Computed values

TlSr(CO₃)₂ in C2/c, no. 15 was studied in HSE, where its computed band gap in the presence of spin-orbit coupling equals 0.00 eV.

CuHTe in P-1 was studied in HSE, where its computed band gap in the presence of spin-orbit coupling equals 0.00 eV.

Within r²SCAN, CaMgPt₂ in Pmmm, no. 47 is found to have a computed band gap in the presence of spin-orbit coupling of 0.00 eV.

Within r²SCAN, BaPdTlPb in Cmc2₁, no. 36 is found to have a computed band gap in the presence of spin-orbit coupling of 0.00 eV.

Within r²SCAN, Sc2ZrPt9 in P4/mmm is found to have a computed band gap in the presence of spin-orbit coupling of 0.00 eV.

KHf₄CN₄ in R3̄m, no. 166 was studied in r²SCAN, where its computed band gap in the presence of spin-orbit coupling equals 0.00 eV.

Sn₃P₄ in C2/m, no. 12 was studied in HSE, where its computed band gap in the presence of spin-orbit coupling equals 0.00 eV.

Within r²SCAN+rVV10, Sr₆Sb₂PSe in P2₁/c, no. 14 is found to have a computed band gap in the presence of spin-orbit coupling of 0.00 eV.

Within r²SCAN, Zr₃Pt in Cmcm, no. 63 is found to have a computed band gap in the presence of spin-orbit coupling of 0.00 eV.

Within r²SCAN, MnCuAu4 in C2/m is found to have a computed band gap in the presence of spin-orbit coupling of 0.00 eV.

Within r²SCAN, InGa₁₄Sn in Amm2, no. 38 is found to have a computed band gap in the presence of spin-orbit coupling of 0.00 eV.

Within r²SCAN, BaIrZn3 in Pm-3m is found to have a computed band gap in the presence of spin-orbit coupling of 0.00 eV.

Within r²SCAN, MnFeIrAl in F-43m is found to have a computed band gap in the presence of spin-orbit coupling of 0.00 eV.

Within r²SCAN+rVV10, HgSnBi₂ in P4/mmm, no. 123 is found to have a computed band gap in the presence of spin-orbit coupling of 0.00 eV.

Within r²SCAN+rVV10, CsUSe2 in R-3m is found to have a computed band gap in the presence of spin-orbit coupling of 0.00 eV.

Ca3PtAu3 in C2/m was studied in r²SCAN, where its computed band gap in the presence of spin-orbit coupling equals 0.00 eV.